Calculated properties

| Crystal | Case | Theory | Remark | Result |
|---|---|---|---|---|
| gaseous Sn(tBu)Cl3 | from the crystal with space group P21/m, 2 formula units per primitive cell | rev-vdW-DF2 | - | magnitude of the molecular dipole 4.70 D; lowest ω_harm 23 1/cm; average length of the Sn–Cl bonds 2.351 Å; average length of the Sn–C bonds 2.206 Å |
| gaseous Zr(SiH2F)F3 | - | ωB97X-D3(BJ) | - | electric dipole magnitude 1.52 D |
| isolated Mn⁰–Co⁰ atom pair | lowest electronic state found, positive if the Co end is positive | scalar-relativistic r2SCAN | - | dipole moment at R = 0.25 Å -0.29 D; dipole moment at R = 0.3 Å -0.22 D; dipole moment at R = 0.35 Å -1.80 D; dipole moment at R = 0.4 Å -2.49 D; dipole moment at R = 0.45 Å -1.26 D; dipole moment at R = 0.5 Å -1.32 D |
| gaseous RuO3(SiH2ClO)Cl | - | ωB97X-D3(BJ) | a species has a lower, rearranged form | electric dipole magnitude 2.63 D |
| isolated Cl⁰–Zn⁰ atom pair | lowest electronic state found, positive if the Zn end is positive | scalar-relativistic r2SCAN | - | dipole moment at R = 1.1 Å -0.39 D; dipole moment at R = 1.2 Å -0.34 D; dipole moment at R = 1.3 Å -0.25 D; dipole moment at R = 1.4 Å -0.11 D; dipole moment at R = 1.5 Å 0.09 D; dipole moment at R = 1.6 Å 0.35 D |
| gaseous MoCl4 | - | PBE0-D3(BJ) | - | static dipole moment 0.00 D; HOMO energy -7.31 eV; calculated frontier orbital energy gap 3.83 eV; zero-point energy (ZPE) 13.1 kJ/mol; standard molar entropy at 298 K 372 J/(mol K) |
| gaseous RuO3(OB(OSiH3)2)(OH) | - | ωB97X-D3(BJ) | a species has a lower, rearranged form | electric dipole magnitude 0.89 D |
| gaseous Si(NHtBu)2 | name: bis(tert-butylamido)silicon | ωB97M-V without VV10//ωB97X-D3(BJ) | - | permanent dipole moment (PDM) 1.68 D |
| gaseous CoCp2 | - | PBE0-D3(BJ) | a ground state's spin is unsure | static dipole moment 0.00 D; HOMO energy -4.39 eV; calculated frontier orbital energy gap 3.19 eV; zero-point energy (ZPE) 439.1 kJ/mol; standard molar entropy at 298 K 394 J/(mol K) |
| gaseous CoCp(CO)(NH3) | name: ammine(carbonyl)(cyclopentadienyl)cobalt | ωB97M-V without VV10//ωB97X-D3(BJ) | a ground state's spin is unsure | permanent dipole moment (PDM) 4.93 D |
| gaseous W(Si(OSiH3)3)F5 | - | ωB97X-D3(BJ) | - | electric dipole magnitude 1.45 D |
| gaseous Ni(PMe3)4 | - | PBE0-D3(BJ) | - | dipole moment of the molecule, μ 0.00 D; HOMO level -4.52 eV; calculated E_LUMO − E_HOMO 4.20 eV; zero-point energy (ZPE) 1200.1 kJ/mol; standard molar entropy at 298 K 764 J/(mol K); strongest infrared absorption peak, harmonic wavenumber 943 1/cm |